{"formula": "NbWMo2S8", "sg": "P3m1", "case": "Bi substitutional on Mo (site 2 of 2), 1 out of 6", "xc": "PET-MAD-S 1.6 (machine-learned potential)", "remark": "doubtful: it includes the strain energy of another functional's geometry", "substitution energy E_sub [eV]": 5.44}
{"formula": "Ge2Si3", "sg": "P-1", "case": "As substitutional on Si (next to 3 Ge and 1 Si), 1 out of 18", "xc": "PBE", "remark": "doubtful: it includes the strain energy of another functional's geometry", "substitution energy E_sub [eV]": 0.61}
{"formula": "MoGeSi", "sg": "I4mm", "case": "Mn substitutional on Mo, 1 out of 9", "xc": "PBEsol", "substitution energy E_sub [eV]": 0.99}
{"formula": "InGaTe2", "sg": "R-3m", "case": "Sn substitutional on Ga, 1 out of 7", "xc": "PBEsol", "substitution energy E_sub [eV]": 0.02}